DFT (r2SCAN) run on MnMoN2 in #57 finished: formation energy from the elements = -0.64 eV/atom
rev-vdW-DF2 run on rock-salt lead(II) selenide, no spin finished: formation energy from the elements = -0.56 eV/atom [experiment: PbSe (cubic, Fm-3m): formation enthalpy = -100 kJ/mol (298 K)]
DFT (r2SCAN) run on TiNi7 in P4/mmm finished: formation energy from the elements = -0.18 eV/atom
DFT (r2SCAN) run on CGaTa3 in #221 finished: formation energy from the elements = -0.08 eV/atom
DFT (r2SCAN) run on C4HfSc5 in #12 finished: formation energy from the elements = -0.68 eV/atom
DFT (r2SCAN) run on Ni4P2U in #136 finished: formation energy from the elements = -0.73 eV/atom
DFT (r2SCAN) run on Sc2Co3Ga5 in Ibam finished: formation energy from the elements = -0.42 eV/atom
DFT (r2SCAN) run on CdLi2S4Sn in #31 finished: formation energy from the elements = -1.01 eV/atom
rev-vdW-DF2 run on NY2 in #166 finished: formation energy from the elements = -1.22 eV/atom
HSE06+D3 run on Cu2S3Si in #36 finished: formation energy from the elements = -0.57 eV/atom
DFT (r2SCAN) run on thortveitite-type cadmium pyrovanadate finished: formation energy from the elements = -2.17 eV/atom
r2SCAN+rVV10 run on BaGeO6Te in #188 finished: formation energy from the elements = -2.04 eV/atom
hybrid DFT (HSE06) run on Be2CdTe3 in #9 finished: formation energy from the elements = -0.49 eV/atom
r2SCAN+D4 run on AsF5 in P63/mmc finished: formation energy from the elements = -2.23 eV/atom
DFT (r2SCAN) run on NTaTi in #156 finished: formation energy from the elements = -1.27 eV/atom
r2SCAN+U run on β-iron sesquioxide finished: formation energy from the elements = -1.66 eV/atom [experiment: Fe2O3 (hematite, R-3c): formation enthalpy = -196.5 kcal/mol, or -1.704 eV/atom (298 K)]
DFT (r2SCAN) run on silver diphosphide in #14 finished: formation energy from the elements = -0.05 eV/atom [experiment: formation enthalpy = -0.153 eV/atom]
DFT (PBEsol) run on Sc6Se3Te in #11 finished: formation energy from the elements = -1.23 eV/atom
optB86b-vdW run on PbTe2 in #164 finished: formation energy from the elements = -0.07 eV/atom
hybrid DFT (HSE06) run on Zn4TeSe2S in R3m finished: formation energy from the elements = -0.80 eV/atom
DFT (PBEsol) run on rock-salt scandium monoselenide in #225 finished: formation energy from the elements = -1.68 eV/atom
hybrid DFT (HSE06) run on La3O7W in #63 finished: formation energy from the elements = -3.15 eV/atom
DFT (r2SCAN) run on CaTiAs2 in R-3m finished: formation energy from the elements = -1.18 eV/atom
DFT (r2SCAN) run on ErNi3Al9 in R32 finished: formation energy from the elements = -0.56 eV/atom